Formula & Space group & System & Method & Remark & Result \\
\hline
gaseous GaF3(NCMe) & - & name: (acetonitrile)trifluorogallium & ωB97X-D3(BJ) & - & zero-point energy E$_{ZP}$ 1.465 eV \\
Cu & Fm$\bar{3}$m & S_Cu at the (111) CTB & r²SCAN & this method missed its lab check & change in fault energy per 1% of sites, estimated for a dilute random solid solution -5.9 mJ/m² \\
reaction Mo(PhEt)2* + O* → Mo(cyclo[C(CHCH3)CHCHCHCHCH])(PhEt)* + OH* on Mo(111) & - & PhEt: ethylbenzene & r2SCAN+rVV10//rev-vdW-DF2 & the same calculation in rev-vdW-DF2 missed its lab check; a lower minimum lies just before the saddle; the top lies below the separated reactants or products & energy barrier measured from the isolated adsorbed reactants -0.01 eV \\
clean Ru(0001) surface & - & reaction RuO4 → RuO3* + O* at a full inhibitor layer of benzotriazole (bound by benzotriazole → C6H5N3*; 1.9 per nm²), 1.57 nm² of surface per supercell & rev-vdW-DF2//r2SCAN+rVV10 & not checked against measurements; from a constrained structure, not a true saddle; its electronic state is in doubt & E$_{TS}$ − E(separated reactants) -4.14 eV; ΔE$_{TS}$, inhibited minus uninhibited surface, each at its best site 0.40 eV \\
oxygen–tungsten neutral-atom pair in isolation & - & lowest state found, E(AB) − E(A) − E(B) & scalar-relativistic Hartree-Fock & not checked against measurements; lacks spin-orbit coupling, which matters here & V(r = 0.8 Å) 148.8 eV; V(r = 0.9 Å) 84.51 eV; V(r = 1 Å) 48.01 eV; V(r = 1.1 Å) 26.30 eV; V(r = 1.2 Å) 13.28 eV; V(r = 1.3 Å) 5.512 eV \\
amorphous In-Ga-Zn oxide (In:Ga:Zn = 1:2:1) & - & Zn atom (neighbours O at 1.99, 2.05, 2.06 and 2.08 Å; H at 1.60 Å; nearest metal Ga at 2.79 Å; 1.6 Å from the defect) at interstitial H (charge 0; as H on metal; nearest metals Zn at 1.6 Å, Ga at 2.6 Å, Zn at 3.2 Å, Ga at 3.4 Å and In at 3.4 Å) & HSE06 on r2SCAN geometries & a learned potential made the glass; the structure isn't a minimum in HSE06; the isotropic part lacks core polarization; this form is never the stable one in HSE06 & ⁶⁷Zn isotropic hyperfine parameter A$_{iso}$ -39.7 MHz; principal value of A(⁶⁷Zn) with the smallest magnitude -15.1 MHz; intermediate-magnitude ⁶⁷Zn A-tensor principal component -38.3 MHz; largest-magnitude principal value of the ⁶⁷Zn hyperfine tensor -65.8 MHz \\
Si & - & nearest-neighbor V$_\text{Si}$–H$_\text{i}$ pair, lowest-energy structure taken separately for each charge & HSE & the spin is unsure & thermodynamic transition level ε(0/-1) relative to the valence band maximum at a hydrostatic volumetric strain of -1.5% 0.816 eV; thermodynamic transition level ε(0/-1) relative to the valence band maximum at a hydrostatic volumetric strain of +1.5% 0.782 eV; defect level (0/-1) above E$_v$ with +2% biaxial strain in the (001) plane, in the energetically preferred orientation 0.697 eV; (0/-1) charge transition level above the VBM at -1% strain under uniaxial stress along [110], most favorable defect orientation 0.861 eV; (0/-1) charge transition level above the VBM at +1% strain under uniaxial stress along [110], most favorable defect orientation 0.770 eV \\
CsCl-type RuAl(110) / 4 atomic planes of hcp Ru(0001) / CsCl-type RuAl(110) junction & - & listed bottom to top, 5:10:5 surface-cell match, strain ≤ 3.2%, close-packed rows parallel & r2SCAN + Landauer transport & this method missed its lab check on sharp joins of pure metals; an idealized interface; it has moments that may be an artifact & area-specific resistance 2.09 fΩ m²; mean reflection coefficient for electrons 74.0 %; area-normalized Landauer conductance 0.3545 ×10¹⁵ S/m² \\
TiSi$_2$ & Cmcm & randomly distributed substitutional Si on Ti sites, defect-to-lattice-site ratio 12.1:100, corresponding to 36% of the titanium positions & r2SCAN on PBEsol geometries & the lattice partly rebuilt itself on relaxing; not fully relaxed & estimated relative weight of Ti states in the Fermi-level PDOS 63 %; estimated relative weight of Si states in the Fermi-level PDOS 37 % \\
otherwise H-covered Si(001) with a (2×1) reconstruction & - & reaction SiH3* → SiH* + H2(g) (elimination from an adsorbed fragment; the group's H leaves with one of its own H atoms) at the two atoms of one dimer (Ge-SiH3 and Ge-H), slab model with a 2.36 nm² lateral cell & ωB97M-V//r2SCAN+rVV10 & not checked against measurements; other bonds change too & energy barrier of the reverse surface reaction, from adsorbed products 0.23 eV \\
MoSi$_2$ & I4/mmm & randomly distributed O interstitials, defect-to-lattice-site ratio 5.8:100 & GGA-PBEsol & - & density of states at the Fermi level 0.10 states/(eV atom) \\
amorphous InGaZnO4 & - & O atom (of those within 4 Å) whose 1s level changes most at interstitial H (charge -1) & r²SCAN & such values missed their lab check; a learned potential made the glass; some sites aren't minima in HSE06; some sites include a lasting rearrangement of the glass; most sites probably have a lower form & mean magnitude of the ¹⁷O quadrupolar coupling constant C_Q over the 8 sites coordinated by 2 In and 1 Ga 4.61 MHz; size of the quadrupole coupling C_Q of ¹⁷O (mean over the 5 sites where it's bonded to 2 In, 1 Ga and 1 Zn) 3.34 MHz; size of the quadrupole coupling C_Q of ¹⁷O (mean over the 3 sites where it's bonded to 3 In) 5.18 MHz; mean magnitude of the ¹⁷O quadrupolar coupling constant C_Q over the 3 sites coordinated by 1 In and 2 Ga 4.94 MHz; size of the quadrupole coupling C_Q of ¹⁷O (mean over the 4 sites where it's bonded to 1 In, 1 Ga and 1 Zn) 4.12 MHz; size of the quadrupole coupling C_Q of ¹⁷O (mean over the 16 sites where it's bonded to 1 In, 1 Ga and 2 Zn) 2.49 MHz \\
alpha-quartz SiO$_2$ & - & nearest-neighbor Mg$_\text{Si}$–H$_\text{i}$ pair, spin magnetic moments of 1 and 0 μB in charge states 0 and -1, respectively & HSE & - & ΔQ in the one-dimensional configuration coordinate diagram (0/-1) 4.62 amu^½ Å; max. atomic displacement, 0/-1 0.64 Å \\
amorphous In-Ga-Zn-O (In:Ga:Zn = 5:1:6) & - & O atom (bonded to 2 In and 1 Ga; 2.99 Å from the defect) at an O vacancy holding one H (charge -1; as H on metal; the missing O was bonded to 1 In, 1 Ga and 1 Zn; nearest metals In at 1.7 Å, In at 2.0 Å, In at 2.3 Å, Zn at 2.3 Å and Zn at 3.7 Å) & r²SCAN & not checked against measurements; a learned potential made the glass; the structure isn't a minimum in HSE06; metals trap two of the electrons, and in HSE06 such forms are almost never as stable as charge +1; without the cell's charged background, about 0.2 eV higher per unit of positive charge; with the core hole its sign may differ & initial-state oxygen 1s core-electron binding energy minus its mean value in the film without defects -0.17 eV; change in the atom's initial-state O 1s binding energy on introducing the defect -0.06 eV \\
Rh$_3$Te$_2$ & Cmcm & r2SCAN-optimized geometry with lattice parameters a < c < b & PBEsol + Boltzmann transport with a constant mean free path & the same calculation in r2SCAN missed its lab check; the mean Hall coefficient's sign depends on the scattering that is assumed; so anisotropic that a polycrystal's value can lie far from the mean & 295 K ordinary Hall coeff. (low field, B along a, − for electrons, + for holes) -4.81 ×10⁻¹⁰ m³/C; ordinary low-field Hall coefficient R$_H$ for B ∥ b at 295 K (negative for electrons) 0.262 ×10⁻¹⁰ m³/C; low-field ordinary Hall coefficient R$_H$ at 295 K for B ∥ c 1.42 ×10⁻¹⁰ m³/C; directionally averaged low-field Hall coefficient R$_0$ at T = 295 K -1.04 ×10⁻¹⁰ m³/C \\
isolated Cu adatom on O-terminated TiN(111) (a full O monolayer in place of the next N layer) & - & - & r2SCAN+rVV10 & this method missed its lab check on metal adatoms; an idealized termination & E$_{ad}$, free-atom reference (negative for exothermic adsorption) -1.998 eV \\
Si-O bond breaking by acid hydrolysis (H$_3$O⁺, aqueous) in the Si(OH)$_3$-OSiF$_3$ cluster model of SiO$_2$ & - & 1 M etchant, 3 more waters treated explicitly, associative channel & ωB97M-V/C-PCM//B3LYP-D4 & this method missed its lab check; probably too high, as the hydronium must stay beside the bond & Gibbs free energy of association of the separated reactants into the reactant complex at 25 °C 35.8 kJ mol⁻¹; ΔG‡(TS1) vs. separated reactants (Si–O formation, 25 °C) 69.5 kJ mol⁻¹; ΔG of the adduct intermediate with respect to the separate reactants at 25 °C 71.3 kJ mol⁻¹; ΔG‡ of the second TS (Si–O scission with H transfer, 25 °C) measured from the separated reactants 84.3 kJ mol⁻¹; ΔG of the product complex vs. separated reactants (25 °C) 52.9 kJ mol⁻¹ \\
amorphous Al$_2$O$_3$ surface with an OH density of 7.2 nm⁻² & - & reaction [C2H5S]* + MoCl5 → Cl* + [C2H5S]MoCl4 at a full inhibitor layer of ethanethiol (bound by EtSH + OH* → C2H5S* + H2O; 4.5 per nm²), less one molecule per cell,, A = 1.11 nm², P = 10 Pa & transition-state theory on rev-vdW-DF2//r2SCAN+rVV10 & not checked against measurements; from a constrained structure, not a true saddle; one patch of a glass that a learned potential made; the slab has a lower form; with estimated vibrations & decadic logarithm of the rate coefficient in s⁻¹ for reaction out of the adsorbed state at 400 °C 6.7 \\
zinc–bismuth neutral-atom pair in isolation & - & interaction energy as a fraction of the bare internuclear repulsion, lowest state identified & scalar-relativistic r2SCAN & not checked against measurements; lacks spin-orbit coupling, which matters here & screening function Φ(R = 1.1 Å) 0.00404; screening function Φ(R = 1.2 Å) 0.00280; screening function Φ(R = 1.3 Å) 0.00194; screening function Φ(R = 1.4 Å) 0.00135; screening function Φ(R = 1.5 Å) 0.000941; screening function Φ(R = 1.6 Å) 0.000651 \\
Si nitride Si-N bond cleavage by H$_3$PO$_4$ + H$_3$O⁺ (Si(NHSiH$_3$)$_2$(OH)-NHSiH$_3$ cluster, water as solvent) & - & associative reaction path, 1 M etchant as a preformed complex, 3 added explicit waters & ωB97M-V/C-PCM//B3LYP-D4 & this method missed its lab check; the change with temperature is unreliable; ωB97M-V's Si-N barriers are far below those from measured etch rates & log₁₀(k$_{TST}$/s⁻¹) per bond (80 °C, [preassociated etchant] = 1 M) 4.2; log₁₀(k$_{TST}$/s⁻¹) per bond (160 °C, [preassociated etchant] = 1 M) 4.0 \\
Ag at the coincidence interface of Cu(111) with bcc Ta(110) & - & one solute atom per 0.78 nm², matched at 14:10 surface cells, rotated by 10.2°, Ta strained by 3.1% and -2.7% & r²SCAN & not checked against measurements; an idealized interface, with no sites tried inside the Ta; the conductor would break within itself first & energy change on moving the solute from a substitutional site in bulk copper to the tantalum fracture surface (negative if bound) -0.90 eV \\
monoclinic (P21/c) ZrO2 with La on 12.5% of the cation sites and compensating vacancies on 3.12% of the O sites, with the dopants filling adjacent cation planes in turn, normal to the polar phase's a axis & - & supercell of Zr$_{28}$La$_4$O$_{62}$, σ$_{ij}$ = 0 for all components & r2SCAN+rVV10 & - & ρ 5.871 g/cm^3; effective polar phonon frequency 315 1/cm \\
an extra Sn atom in amorphous sp²-bonded BN & - & charge +1, Fermi level at mid-gap, mean over cells' lowest sites & DD-PBE0 on r2SCAN geometries & not checked against measurements; the glass is a bond-switching model; the glass settled further in some cells; charge or spin leaves the guest in some cells; this method may prefer other sites & E$_{sol}$ vs. isolated Sn atom -2.31 eV \\
amorphous In-Ga-Zn-O (In:Ga:Zn = 3:1:2) & - & Zn atom (bonded to 4 O; 3.35 Å from the defect) at interstitial H (charge -1; as H on metal; nearest metals Ga at 1.6 Å, In at 2.2 Å, Zn at 3.2 Å, Zn at 3.3 Å and Zn at 3.3 Å) & r²SCAN & not checked against measurements; a learned potential made the glass; usually not the lowest form at this charge; without the cell's charged background, about 0.2 eV higher per unit of positive charge; with the core hole its sign may differ & initial-state zinc 1s core-electron binding energy minus its mean value in the film without defects 0.42 eV; change in the atom's initial-state Zn 1s binding energy on introducing the defect 0.06 eV \\